First-principles data

r²SCAN run on cubic Ge (germanium) [Fd-3m, no. 227], Pd substituting for Ge at an undissociated screw dislocation, Burgers vector 1/2⟨110⟩, line along ⟨110⟩, core structure: glide set, reconstructed with a double period, one defect per 16.1 Å of line (remark: this method missed its lab check in Si) finished: binding energy to the dislocation (positive if they attract, Fermi level 0.05 eV above the valence band) = 1.36 eV, binding energy to the dislocation (positive if they attract, Fermi level 0.15 eV above the valence band) = 1.36 eV